Calculated properties

When MgHgTe2 (space group R3m) (at 300 K) is calculated with r²SCAN+rVV10, the lattice thermal conductivity along the a axis is 1.8 W/m·K, the LTC along the b-axis is 1.8 W/m·K and the c-axis lattice thermal conductivity is 1.1 W/m·K.

When GeSe3Si (space group P-31m) (300 K) is calculated with r²SCAN+rVV10 (remark: metallic, and in good metals electrons carry most of the heat; the lattice part leaves out scattering by electrons, so may be too high), the lattice thermal conductivity is 2.7 W/m·K, the phonon thermal conductivity of the isotopically pure crystal is 2.7 W/m·K, the lattice thermal conductivity including grain-boundary scattering (100 nm grains) is 1.9 W/m·K, the phonon thermal diffusivity D_ph is 1.6 mm²/s, the isochoric heat capacity Cv is 1.64 MJ/(m³ K) and the C_v-weighted anharmonic phonon linewidth as % of frequency is 2.7.

We ran DFT-r2SCAN on La2Zr2O7 (space group C2/m) (at 300 K) and found that its lattice thermal conductivity along the a axis is 5.4 W/m·K, its LTC along the b-axis is 4.5 W/m·K and its c-axis lattice thermal conductivity is 5.0 W/m·K. In the lab, La2Zr2O7 (Fd-3m) shows a thermal conductivity of 1.5 W/(m K). In the lab, La2Zr2O7 (pyrochlore, Fd-3m) shows a thermal conductivity of 1.6 W/(m K) (approximate).

We ran DFT-r2SCAN on strontium calcium tin oxide (SrCaSn2O6) (space group Pmc21) (600 K) and found that its lattice thermal conductivity is 2.7 W/m·K, its phonon thermal conductivity of the isotopically pure crystal is 2.7 W/m·K, its lattice thermal conductivity including grain-boundary scattering (100 nm grains) is 2.3 W/m·K, its phonon thermal diffusivity D_ph is 0.89 mm²/s, its isochoric heat capacity Cv is 3.03 MJ/(m³ K) and its C_v-weighted anharmonic phonon linewidth as % of frequency is 5.6.

We ran DFT-r2SCAN on Ca4F5N (space group Immm) (300 K) and found that its lattice thermal conductivity is 4.6 W/m·K, its phonon thermal conductivity of the isotopically pure crystal is 4.6 W/m·K, its lattice thermal conductivity including grain-boundary scattering (100 nm grains) is 3.8 W/m·K, its phonon thermal diffusivity D_ph is 1.9 mm²/s, its isochoric heat capacity Cv is 2.42 MJ/(m³ K) and its C_v-weighted anharmonic phonon linewidth as % of frequency is 2.6.

We ran r²SCAN+rVV10 on aurivilliusite (Hg2IO) (300 K) and found that its lattice thermal conductivity along the a axis is 1.0 W/m·K, its LTC along the b-axis is 0.82 W/m·K and its c-axis lattice thermal conductivity is 0.41 W/m·K.

We ran DFT-r2SCAN on cesium lutetium tungsten oxide (CsLuW2O8) (space group P2/c) (600 K) and found that its lattice thermal conductivity is 1.2 W/m·K, its phonon thermal conductivity of the isotopically pure crystal is 1.2 W/m·K, its lattice thermal conductivity including grain-boundary scattering (100 nm grains) is 1.1 W/m·K, its phonon thermal diffusivity D_ph is 0.48 mm²/s, its isochoric heat capacity Cv is 2.54 MJ/(m³ K) and its C_v-weighted anharmonic phonon linewidth as % of frequency is 5.6.

When MnHfO4 (space group P2/c) (at 300 K) is calculated with r²SCAN+U, the lattice thermal conductivity along the a axis is 4.9 W/m·K, the LTC along the b-axis is 3.0 W/m·K and the c-axis lattice thermal conductivity is 4.7 W/m·K.